Computed values

[RPBE//rev-vdW-DF2] H elimination from cyclo[CH2CHCHCHCHCH]* to give C6H6* and H* on the (100) facet of Ir (remark: not checked against measurements): reaction energy for separately adsorbed reactants and products = -0.57 eV
[rev-vdW-DF2] the reaction MoO2(acac)2* + H* → MoO2(acac)* + Hacac* on Mo(111), Hacac: acetylacetone (enol), acac: acetylacetonate (remark: this method puts whole depositions too far uphill): reaction energy for separately adsorbed reactants and products = -0.19 eV